First-principles data

MoRh2Zn (space group P4/mmm), (110) surface, 5.9 Å film | TM | work function: 4.72 eV